{"compound": "NbTe4 (niobium telluride)", "space_group": "P4/mcc, No. 124", "system": "(100) surface plane, terminated by Te over Te and Nb", "method": "r2SCAN+rVV10", "work function [eV]": 4.9}
{"compound": "Li-Ir-Sn compound LiIrSn4", "space_group": "I4/mcm, No. 140", "system": "(110) surface plane, terminated by Sn over LiIr", "method": "r²SCAN", "work function [eV]": 4.0}
{"compound": "Zr2WSi2 (zirconium tungsten silicide)", "space_group": "P4/mbm, No. 127", "system": "(110) surface plane, terminated by Zr2Si2 over Si", "method": "r²SCAN", "work function [eV]": 4.2}
{"compound": "Sr-Ir-In compound Sr2IrIn8", "space_group": "P4/mmm, No. 123", "system": "(100) surface plane, terminated by 5 In over Sr2IrIn3", "method": "r²SCAN", "work function [eV]": 4.1}
{"compound": "Zr4CN", "space_group": "Imma", "system": "(110) surface, ending in Zr4CN over Zr4CN", "method": "r²SCAN", "work function [eV]": 3.5}
{"compound": "Ba3Bi4O12 (barium bismuth oxide)", "space_group": "Im-3m, No. 229", "system": "(310) surface plane, terminated by 2 O over Ba2Bi2O2", "method": "r²SCAN", "work function [eV]": 4.8}
{"compound": "Sc3RuC4 (scandium ruthenium carbide)", "space_group": "C2/m, No. 12", "system": "(20-1) surface plane, terminated by Sc over 2 C, Sc and Ru", "method": "r²SCAN", "work function [eV]": 3.3}
{"compound": "ZnCr3(SO4)6(0001) surface", "space_group": "R3, No. 146", "system": "terminated by Zn over 3 O", "method": "r²SCAN", "work function [eV]": 8.1}
{"compound": "Th2AlH4 (thorium aluminum hydride)", "space_group": "I4/mcm, No. 140", "system": "(101) surface plane, terminated by H over H", "method": "r²SCAN", "work function [eV]": 3.3}
{"compound": "Ti3TaN", "space_group": "Pm-3m", "system": "(111) surface, ending in N over Ti3Ta", "method": "r²SCAN", "work function [eV]": 4.7}
{"compound": "Ta2V3Si (tantalum vanadium silicide)", "space_group": "P6_3/mmc, No. 194", "system": "(10-10) surface plane, terminated by half a layer of Si over 2 V", "method": "r²SCAN", "work function [eV]": 4.4}
{"compound": "YPd2Ge2 (yttrium palladium germanide)", "space_group": "I4/mmm, No. 139", "system": "(001) surface plane, terminated by Y over Ge", "method": "r²SCAN", "work function [eV]": 2.9}